Relaxed structures from a DFT study of Te on As's site at the Ga core of the Lomer edge dislocation in GaAs (F-43m)

They can include metastable forms and reference structures, such as a clean host or a free molecule. Learned potentials proposed many of the starting structures, and made any amorphous part.

The defect in the dipole's cell (As279Ga280Te, charge -1), relaxed in r2SCAN:
560
Lattice="19.9079 -20.1493 -2.0116 19.9108 20.1493 1.9971 0 0 16.0337" pbc="T T T"
Ga 19.947 -18.001 -0.008
As 22.05 -16.562 -0.011
As 18.088 -16.49 -0.006
Ga 24.438 -12.279 -0.01
Ga 20.454 -12.239 -0.007
Ga 16.549 -12.144 -0.007
Ga 12.633 -11.985 -0.004
As 26.511 -10.885 -0.011
As 18.537 -10.754 -0.007
As 22.463 -10.803 -0.008
As 10.616 -10.678 -0.004
As 14.64 -10.681 -0.005
Ga 8.635 -6.687 -0.003
Ga 12.6 -6.678 -0.004
Ga 16.507 -6.569 -0.006
Ga 20.381 -6.474 -0.007
Ga 24.395 -6.462 -0.009
Ga 28.486 -6.388 -0.01
Ga 32.56 -6.39 -0.011
As 10.613 -5.365 -0.003
As 6.72 -5.243 -0.003
As 14.509 -5.231 -0.005
As 18.362 -5.04 -0.006
As 22.328 -5.025 -0.009
As 26.371 -4.976 -0.007
As 34.676 -4.978 -0.015
As 30.524 -4.873 -0.011
Ga 9.474 -1.376 -0.004
Ga 11.896 -1.268 -0.003
Ga 5.292 -0.992 -0.002
Ga 1.492 -0.75 0
Ga 15.699 -0.831 -0.005
Ga 19.702 -0.742 -0.007
Ga 23.739 -0.697 -0.006
Ga 37.299 -0.7 -0.016
Ga 27.797 -0.626 -0.01
Ga 33.25 -0.627 -0.011
As 19.55 -19.4 1.995
Ga 18.307 -15.082 1.999
Ga 22.261 -15.137 1.996
As 20.341 -13.659 1.997
As 24.342 -13.727 1.998
As 16.478 -13.519 1.997
Ga 18.538 -9.361 1.997
Ga 22.469 -9.357 1.997
Ga 26.507 -9.395 1.994
Ga 30.525 -9.397 1.995
Ga 10.618 -9.339 2.001
Ga 14.631 -9.336 1.999
As 8.606 -8.024 2.003
As 12.625 -8.02 1.999
As 16.582 -7.936 1.999
As 20.477 -7.899 1.997
As 24.474 -7.923 1.996
As 28.507 -7.885 1.994
Ga 10.618 -4.046 2.012
Ga 6.839 -3.893 2.001
Ga 14.403 -3.876 2.003
Ga 18.174 -3.628 1.998
Ga 22.142 -3.593 1.995
Ga 26.237 -3.515 1.997
Ga 34.807 -3.519 1.99
Ga 30.524 -3.37 1.993
As 8.782 -2.531 2.025
As 12.448 -2.534 2.012
As 16.119 -2.219 2.001
As 20.055 -2.146 1.997
As 24.067 -2.117 1.999
As 36.977 -2.119 1.989
As 28.223 -2.011 1.994
As 32.824 -2.012 1.993
Ga 13.083 1.9 2.01
Ga 4.058 2.1 2.019
Ga 17.187 2.098 1.999
Ga 21.197 2.147 1.999
Ga 25.11 2.214 1.995
Ga 35.945 2.214 1.992
Ga 28.79 2.673 1.997
Ga 32.261 2.668 1.99
As 10.65 3.15 2.018
As 6.243 3.499 2.015
As 14.999 3.473 2.001
As 19.101 3.585 2
As 23.057 3.656 1.996
As 26.767 3.93 1.996
As 34.284 3.928 1.991
As 30.527 4.269 1.993
Ga 8.604 7.734 2.008
Ga 12.632 7.726 2.002
Ga 16.704 7.86 2.001
Ga 20.689 7.906 1.997
Ga 24.592 8.004 1.997
Ga 28.511 8.164 1.994
As 10.619 9.246 2.002
As 14.631 9.258 2.001
As 18.677 9.339 1.997
As 22.605 9.394 1.997
As 26.502 9.466 1.995
Ga 24.63 13.571 1.995
Ga 16.741 13.68 1.999
Ga 20.749 13.661 1.997
As 18.807 15.118 1.998
As 22.768 15.093 1.996
As 5.085 -2.271 2.055
Ga 8.262 2.066 2.175
Ga 19.949 -17.999 4
As 22.046 -16.562 3.999
As 18.088 -16.491 4.002
Ga 24.435 -12.275 4.003
Ga 20.453 -12.239 4.002
Ga 16.549 -12.143 4.002
Ga 12.633 -11.985 4.004
As 26.51 -10.885 3.999
As 18.536 -10.754 4.001
As 22.461 -10.8 4.003
As 10.616 -10.678 4.005
As 14.639 -10.68 4.003
Ga 8.632 -6.687 4.009
Ga 12.604 -6.682 4.006
Ga 16.508 -6.569 4.004
Ga 20.381 -6.473 4.001
Ga 24.395 -6.461 3.999
Ga 28.487 -6.387 3.998
Ga 32.561 -6.389 3.997
As 10.616 -5.375 4.013
As 6.724 -5.237 4.013
As 14.51 -5.232 4.007
As 18.363 -5.039 4.003
As 22.328 -5.025 4
As 26.371 -4.975 4.001
As 34.677 -4.978 3.994
As 30.524 -4.872 3.998
Ga 9.417 -1.233 4.013
Ga 11.849 -1.244 4.008
Ga 5.541 -0.811 4.02
Ga 15.694 -0.828 4.006
Ga 1.526 -0.745 4.01
Ga 19.701 -0.741 4.001
Ga 23.739 -0.697 4.003
Ga 37.311 -0.697 3.993
Ga 27.797 -0.626 3.998
Ga 33.254 -0.626 3.997
As 7.765 0.532 4.035
As 13.492 0.524 4.013
As 3.672 0.7 4.016
As 17.559 0.697 4.002
As 21.592 0.747 4.003
As 25.613 0.838 3.999
As 35.441 0.839 3.997
As 29.279 1.336 4.001
As 31.769 1.332 3.994
Ga 10.627 4.668 4.03
Ga 6.402 4.941 4.024
Ga 14.831 4.914 4.008
Ga 18.883 5.007 4.005
Ga 22.837 5.064 4
Ga 26.678 5.3 4.001
Ga 34.375 5.299 3.995
Ga 30.527 5.568 3.998
As 8.585 6.228 4.012
As 12.658 6.225 4.01
As 16.796 6.409 4.005
As 20.803 6.488 4.001
As 24.663 6.63 4.001
As 28.517 6.832 3.999
As 32.537 6.832 3.997
Ga 14.633 10.747 4.006
Ga 18.669 10.783 4.002
Ga 22.602 10.785 4.002
Ga 26.512 10.809 4
As 16.664 12.22 4.003
As 20.659 12.242 4.003
As 24.559 12.209 4.002
As 12.634 12.263 4.005
Ga 18.987 16.548 4.004
Ga 22.933 16.485 4.014
As 21.075 17.996 4.005
As 19.552 -19.4 6.003
Ga 18.307 -15.083 6.006
Ga 22.262 -15.136 6.002
As 20.341 -13.659 6.006
As 24.348 -13.734 6.002
As 16.479 -13.52 6.005
Ga 18.539 -9.361 6.006
Ga 22.467 -9.354 6.005
Ga 26.506 -9.393 6.001
Ga 30.525 -9.396 6.002
Ga 10.618 -9.338 6.01
Ga 14.631 -9.337 6.008
As 8.606 -8.025 6.013
As 12.626 -8.022 6.01
As 16.583 -7.936 6.008
As 20.476 -7.897 6.005
As 24.474 -7.922 6.004
As 28.508 -7.884 6.002
Ga 10.617 -4.032 6.011
Ga 6.845 -3.865 6.01
Ga 14.396 -3.867 6.009
Ga 18.172 -3.626 6.007
Ga 22.142 -3.592 6.004
Ga 26.237 -3.515 6.005
Ga 34.812 -3.517 5.998
Ga 30.525 -3.369 6.002
As 8.792 -2.512 6.009
As 12.444 -2.52 6.012
As 5.12 -2.217 6.014
As 16.118 -2.218 6.01
As 20.055 -2.145 6.005
As 24.067 -2.117 6.007
As 36.984 -2.118 5.997
As 28.223 -2.011 6.002
As 32.827 -2.011 6.002
Ga 8.197 1.927 6.031
Ga 13.055 1.914 6.013
Ga 4.059 2.11 6.018
Ga 17.182 2.1 6.006
Ga 21.195 2.147 6.007
Ga 25.11 2.214 6.003
Ga 35.946 2.214 6.001
Ga 28.79 2.672 6.005
Ga 32.261 2.668 5.998
As 10.622 3.115 6.014
As 6.248 3.476 6.013
As 14.993 3.468 6.009
As 19.099 3.584 6.008
As 23.057 3.655 6.004
As 26.767 3.93 6.004
As 34.284 3.927 5.999
As 30.527 4.269 6.002
Ga 8.603 7.732 6.015
Ga 12.635 7.728 6.014
Ga 16.705 7.861 6.01
Ga 20.69 7.906 6.006
Ga 24.593 8.004 6.005
Ga 28.511 8.164 6.003
As 10.618 9.245 6.011
As 14.633 9.26 6.012
As 18.678 9.34 6.007
As 22.606 9.394 6.007
As 26.503 9.466 6.004
Ga 24.636 13.576 6.006
Ga 16.742 13.682 6.008
Ga 20.749 13.661 6.011
As 18.809 15.119 6.009
As 22.768 15.091 6.019
Ga 19.949 -17.999 8.007
As 22.046 -16.562 8.005
As 18.087 -16.491 8.011
Ga 24.435 -12.275 8.002
Ga 20.454 -12.239 8.01
Ga 16.55 -12.145 8.01
Ga 12.634 -11.986 8.012
As 26.51 -10.885 8.003
As 18.536 -10.754 8.01
As 22.461 -10.8 8.008
As 10.617 -10.68 8.013
As 14.64 -10.682 8.012
Ga 8.632 -6.679 8.014
Ga 12.601 -6.677 8.012
Ga 16.506 -6.566 8.011
Ga 20.38 -6.473 8.01
Ga 24.395 -6.461 8.008
Ga 28.487 -6.387 8.006
Ga 32.563 -6.389 8.005
As 10.615 -5.366 8.013
As 6.727 -5.226 8.014
As 14.508 -5.228 8.012
As 18.362 -5.039 8.011
As 22.328 -5.024 8.008
As 26.371 -4.975 8.01
As 34.68 -4.977 8.002
As 30.525 -4.872 8.006
Ga 9.405 -1.236 8.013
Ga 11.839 -1.239 8.013
Ga 5.552 -0.817 8.015
Ga 15.687 -0.823 8.012
Ga 1.535 -0.737 8.017
Ga 19.699 -0.74 8.01
Ga 23.739 -0.696 8.011
Ga 37.314 -0.696 8.001
Ga 27.797 -0.626 8.006
Ga 33.256 -0.626 8.006
As 7.754 0.53 8.015
As 13.485 0.528 8.012
As 3.68 0.7 8.017
As 17.557 0.697 8.01
As 21.591 0.747 8.011
As 25.613 0.838 8.007
As 35.442 0.839 8.005
As 29.28 1.335 8.009
As 31.769 1.332 8.003
Ga 10.62 4.647 8.014
Ga 6.408 4.923 8.015
Ga 14.829 4.913 8.012
Ga 18.883 5.006 8.012
Ga 22.837 5.063 8.008
Ga 26.678 5.3 8.009
Ga 34.375 5.298 8.003
Ga 30.528 5.567 8.006
As 8.585 6.22 8.014
As 12.652 6.217 8.013
As 16.795 6.407 8.013
As 20.802 6.487 8.009
As 24.663 6.629 8.009
As 28.517 6.831 8.007
As 32.537 6.831 8.005
Ga 14.635 10.75 8.014
Ga 18.67 10.783 8.012
Ga 22.604 10.786 8.011
Ga 26.513 10.809 8.009
As 16.666 12.222 8.012
As 20.66 12.242 8.015
As 24.561 12.21 8.011
As 12.635 12.264 8.013
Ga 22.97 16.523 8.01
Ga 18.998 16.553 8.012
As 21.087 18.003 8.012
As 19.55 -19.4 10.011
Ga 18.307 -15.082 10.015
Ga 22.261 -15.137 10.008
As 20.341 -13.659 10.015
As 24.341 -13.726 10.005
As 16.478 -13.519 10.014
Ga 18.539 -9.361 10.013
Ga 22.469 -9.357 10.014
Ga 26.507 -9.395 10.008
Ga 30.525 -9.397 10.008
Ga 10.618 -9.339 10.016
Ga 14.632 -9.337 10.015
As 8.606 -8.025 10.015
As 12.626 -8.022 10.014
As 16.583 -7.937 10.014
As 20.478 -7.899 10.014
As 24.474 -7.923 10.012
As 28.508 -7.885 10.01
Ga 10.617 -4.032 10.016
Ga 6.845 -3.865 10.019
Ga 14.396 -3.867 10.015
Ga 18.172 -3.626 10.014
Ga 22.142 -3.592 10.012
Ga 26.237 -3.515 10.014
Ga 34.811 -3.517 10.007
Ga 30.525 -3.369 10.01
As 8.792 -2.512 10.017
As 12.444 -2.52 10.015
As 5.12 -2.217 10.016
As 16.118 -2.218 10.014
As 20.055 -2.145 10.013
As 24.067 -2.117 10.015
As 36.984 -2.118 10.004
As 28.223 -2.011 10.011
As 32.827 -2.011 10.01
Ga 8.197 1.927 9.998
Ga 13.055 1.914 10.012
Ga 4.059 2.11 10.015
Ga 17.182 2.1 10.013
Ga 21.195 2.147 10.016
Ga 25.11 2.214 10.012
Ga 35.946 2.214 10.009
Ga 28.791 2.672 10.014
Ga 32.261 2.669 10.007
As 10.622 3.115 10.014
As 6.248 3.475 10.016
As 14.993 3.469 10.014
As 19.099 3.584 10.017
As 23.057 3.655 10.013
As 26.768 3.93 10.013
As 34.285 3.927 10.008
As 30.527 4.269 10.01
Ga 8.603 7.732 10.012
Ga 12.634 7.728 10.013
Ga 16.704 7.86 10.016
Ga 20.689 7.905 10.013
Ga 24.593 8.003 10.014
Ga 28.512 8.162 10.011
As 10.618 9.245 10.016
As 14.633 9.259 10.017
As 18.677 9.337 10.014
As 22.606 9.393 10.014
As 26.503 9.464 10.012
Ga 24.64 13.584 10.012
Ga 16.746 13.683 10.016
Ga 20.76 13.673 10.014
As 18.813 15.121 10.016
As 22.781 15.109 10.013
Ga 19.947 -18.001 12.014
As 22.05 -16.562 12.015
As 18.088 -16.491 12.019
Ga 24.438 -12.279 12.014
Ga 20.454 -12.239 12.018
Ga 16.549 -12.143 12.018
Ga 12.633 -11.985 12.021
As 26.511 -10.885 12.013
As 18.537 -10.754 12.018
As 22.463 -10.803 12.018
As 10.616 -10.679 12.021
As 14.64 -10.68 12.02
Ga 8.632 -6.687 12.019
Ga 12.604 -6.682 12.019
Ga 16.508 -6.569 12.018
Ga 20.381 -6.474 12.018
Ga 24.395 -6.462 12.016
Ga 28.487 -6.388 12.014
Ga 32.561 -6.39 12.013
As 10.616 -5.375 12.014
As 6.724 -5.237 12.016
As 14.51 -5.232 12.017
As 18.363 -5.039 12.018
As 22.328 -5.025 12.016
As 26.371 -4.976 12.018
As 34.677 -4.978 12.01
As 30.524 -4.873 12.014
Ga 9.417 -1.234 12.013
Ga 11.849 -1.244 12.019
Ga 5.541 -0.811 12.009
Ga 15.694 -0.828 12.017
Ga 1.526 -0.745 12.023
Ga 19.701 -0.741 12.018
Ga 23.739 -0.697 12.019
Ga 37.311 -0.697 12.009
Ga 27.796 -0.626 12.015
Ga 33.254 -0.626 12.014
As 7.765 0.532 11.994
As 13.492 0.524 12.012
As 3.672 0.7 12.018
As 17.559 0.697 12.017
As 21.592 0.747 12.02
As 25.613 0.838 12.016
As 35.441 0.84 12.013
As 29.28 1.335 12.018
As 31.769 1.332 12.011
Ga 10.627 4.668 11.997
Ga 6.402 4.941 12.005
Ga 14.831 4.913 12.015
Ga 18.883 5.006 12.02
Ga 22.837 5.063 12.017
Ga 26.678 5.3 12.017
Ga 34.375 5.298 12.012
Ga 30.528 5.567 12.015
As 8.585 6.228 12.016
As 12.658 6.224 12.016
As 16.795 6.408 12.021
As 20.803 6.487 12.017
As 24.663 6.629 12.018
As 28.517 6.831 12.016
As 32.537 6.832 12.014
Ga 14.633 10.748 12.022
Ga 18.669 10.783 12.016
Ga 22.604 10.786 12.016
Ga 26.513 10.809 12.015
As 16.665 12.221 12.019
As 20.66 12.242 12.013
As 24.561 12.21 12.013
As 12.634 12.263 12.021
Ga 22.97 16.523 12.015
Ga 18.998 16.553 12.019
As 21.087 18.003 12.016
Ga 8.263 2.066 13.852
As 19.53 -19.397 14.02
Ga 18.308 -15.083 14.023
Ga 22.264 -15.138 14.019
As 20.343 -13.66 14.023
As 24.351 -13.736 14.019
As 16.479 -13.519 14.022
Ga 18.539 -9.361 14.022
Ga 22.468 -9.357 14.022
Ga 26.507 -9.396 14.018
Ga 30.524 -9.397 14.018
Ga 10.618 -9.339 14.025
Ga 14.631 -9.336 14.024
As 8.606 -8.024 14.026
As 12.625 -8.02 14.025
As 16.583 -7.936 14.023
As 20.477 -7.898 14.022
As 24.475 -7.924 14.021
As 28.507 -7.885 14.019
Ga 10.618 -4.046 14.016
Ga 6.839 -3.893 14.027
Ga 14.403 -3.876 14.022
Ga 18.174 -3.628 14.023
Ga 22.143 -3.593 14.021
Ga 26.237 -3.516 14.022
Ga 34.807 -3.519 14.015
Ga 30.524 -3.37 14.018
As 8.782 -2.531 14.002
As 12.448 -2.533 14.015
As 5.085 -2.271 13.975
As 16.119 -2.219 14.022
As 20.056 -2.146 14.022
As 24.067 -2.117 14.024
As 36.977 -2.119 14.012
As 28.222 -2.011 14.019
As 32.824 -2.012 14.018
Ga 13.083 1.9 14.015
Ga 4.057 2.1 14.014
Ga 17.187 2.098 14.021
Ga 21.197 2.146 14.024
Ga 25.11 2.214 14.02
Ga 35.945 2.214 14.017
Ga 28.79 2.672 14.022
Ga 32.261 2.668 14.016
As 10.651 3.15 14.009
As 6.243 3.498 14.014
As 14.999 3.473 14.023
As 19.1 3.584 14.025
As 23.057 3.656 14.021
As 26.767 3.93 14.021
As 34.284 3.927 14.016
As 30.527 4.269 14.019
Ga 8.604 7.734 14.019
Ga 12.632 7.725 14.024
Ga 16.704 7.86 14.024
Ga 20.689 7.906 14.021
Ga 24.593 8.004 14.022
Ga 28.511 8.164 14.019
As 10.619 9.246 14.025
As 14.631 9.258 14.026
As 18.677 9.339 14.021
As 22.605 9.394 14.021
As 26.503 9.466 14.02
Ga 24.636 13.576 14.018
Ga 16.742 13.681 14.023
Ga 20.749 13.661 14.017
As 18.809 15.119 14.022
As 22.768 15.091 14.006
As 13.495 0.53 16.03
Te 7.704 0.565 16.031
As 3.627 0.715 16.034
As 17.561 0.697 16.027
As 21.592 0.747 16.028
As 25.613 0.838 16.024
As 35.434 0.84 16.022
As 29.278 1.336 16.026
As 31.767 1.332 16.02
Ga 10.611 4.668 16.031
Ga 6.42 4.934 16.031
Ga 14.83 4.913 16.029
Ga 18.883 5.006 16.029
Ga 22.836 5.064 16.025
Ga 26.678 5.3 16.026
Ga 34.375 5.298 16.02
Ga 30.528 5.568 16.023
As 8.586 6.234 16.031
As 12.653 6.218 16.03
As 16.795 6.408 16.03
As 20.802 6.488 16.026
As 24.663 6.63 16.026
As 28.517 6.832 16.024
As 32.537 6.832 16.022
Ga 14.633 10.747 16.03
Ga 18.669 10.783 16.026
Ga 22.601 10.785 16.025
Ga 26.512 10.809 16.024
As 16.664 12.22 16.028
As 20.659 12.242 16.024
As 24.559 12.209 16.023
As 12.634 12.262 16.03
Ga 18.987 16.548 16.027
Ga 22.933 16.485 16.012
As 21.075 17.996 16.023
